DFT results

* TiTa₂Te₆ (P-31m): r2SCAN+rVV10 cell volume per atom 27 Å³/atom
* NbBrCl₃ (C2/m): r2SCAN+rVV10 net magnetization 0.0 μ_B/atom